HSE06 band edges on the r2SCAN+rVV10 line-up run on short-circuited Pt(111)/Hf0.5Zr0.5O2(111)/Pt(111) capacitor with the film in the ferroelectric Pca2_1 phase, 6 cation planes thick, ordered alloy, fcc Pt strained to fit the film, abrupt single-domain model, polarization counted from cubic fluorite, with 1 O added for each outermost cation at its top interface, polarized toward the top interface (remark: this method missed its lab check; an electrode reconstructed) finished: electron barrier height for polarization directed away from the interface = 3.03 eV, electron barrier height for polarization directed toward the interface = 3.78 eV, hole Schottky barrier height with polarization pointing away from the interface = 2.75 eV, hole Schottky barrier height with polarization pointing toward the interface = 2.00 eV